| Compound | Space group | Method | Magnetization M [μB per atom] |
|---|---|---|---|
| Pt3CTe | #10 | r2SCAN+rVV10 | 0.00 |